Computed values

With HSE12s+SOC, we obtain for GaLaOSe2 (Pbcm) a mean electron effective mass of 0.48 electron masses.
Calculations on InNaBr4 (I-4) with WC yield a mean electron effective mass of 1.14 electron masses.
With LDA, we obtain for PbCs2Cl2Br2 (I4/mmm) a mean electron effective mass of 0.32 electron masses.
With WC, we obtain for SnPtO4 (Fdd2) a mean electron effective mass of 0.92 electron masses.
With mTASK, we obtain for KNaSe (R-3m) a mean electron effective mass of 0.41 electron masses.
With r2SCAN+SOC, we obtain for SnGe8Si3 (Pmm2) (remark: doubtful: the gap is so narrow that the bands may be inverted) a mean electron effective mass of 0.28 electron masses.
With PBEsol+D3(BJ)-ATM, we obtain for Rb2SeCl4Br2 (I4/mmm) a mean electron effective mass of 0.39 electron masses.
With optB86b-vdW, we obtain for Li2SiF6 (P-31m) a mean electron effective mass of 0.71 electron masses.
Calculations on PtSiS3 (C2/m) with LDA yield a mean electron effective mass of 0.51 electron masses.
Calculations on MgSrBaTeO6 (Cm) with r2SCAN (remark: doubtful) yield a mean electron effective mass of 0.38 electron masses.
Calculations on AuKSi2 (P4/mmm) with optPBE-vdW (remark: doubtful: the gap is so narrow that the bands may be inverted) yield a mean electron effective mass of 0.41 electron masses.
With PBEsol, we obtain for AlAgO2 (P63/mmc) a mean electron effective mass of 0.50 electron masses.
With r2SCAN, we obtain for Mg2SiSe4 (I-42m) (remark: doubtful) a mean electron effective mass of 0.90 electron masses.
With HISS+SOC, we obtain for InHg2AgSe2S2 (Cm) a mean electron effective mass of 0.10 electron masses.
Calculations on RbZnInBr6 (P312) with r2SCAN yield a mean electron effective mass of 0.61 electron masses.
Calculations on ordered Ba0.5Sr0.5CaSi (Pmn21) with HLE17 yield a mean electron effective mass of 0.33 electron masses.
With PBEsol, we obtain for NaAlSTe (I212121) a mean electron effective mass of 0.25 electron masses.
With EV93, we obtain for ZnBaOTe (Cmcm) (remark: doubtful) a mean electron effective mass of 0.25 electron masses.
With r2SCAN+SOC, we obtain for HfPt2S2Se4 (C2/m) (remark: doubtful) a mean electron effective mass of 0.77 electron masses.
Calculations on PdSrH4 (Immm) with r2SCAN yield a mean electron effective mass of 0.48 electron masses.
Calculations on ordered Mg0.5Cd0.5S0.75Se0.25 (P3m1) with r2SCAN yield a mean electron effective mass of 0.20 electron masses.
With PBEsol, we obtain for Zn2HgCd3Te3Se3 (Cm) (remark: doubtful: the gap is so narrow that the bands may be inverted) a mean electron effective mass of 0.04 electron masses.
Calculations on K3BrCl2F6 (C2/m) with PBEsol yield a mean electron effective mass of 1.32 electron masses.
With LDA, we obtain for Ba2TeI2 (R-3m) a mean electron effective mass of 0.67 electron masses.
Calculations on ordered AgHgPSe3.5S0.5 (P1) with rMS-RPBEl yield a mean electron effective mass of 0.19 electron masses.
With MVS, we obtain for BiLaCaTe (R3m) a mean electron effective mass of 0.32 electron masses.
With PBEsol+D3(BJ), we obtain for HgCdMgSe3 (Cm) a mean electron effective mass of 0.06 electron masses.
With r2SCAN+D3(BJ), we obtain for InB3N4 (P-4m2) a mean electron effective mass of 0.58 electron masses.
With EV93, we obtain for ordered Sr2AsCl0.5Br0.5 (P2/m) (remark: doubtful) a mean electron effective mass of 0.49 electron masses.
With LDA, we obtain for BiCaNa (F-43m) a mean electron effective mass of 0.13 electron masses.
Calculations on PdNaO6Br (P312) with mBEEF (remark: doubtful) yield a mean electron effective mass of 1.27 electron masses.
Calculations on Sc2InYN4 (P4mm) with r2SCAN yield a mean electron effective mass of 0.31 electron masses.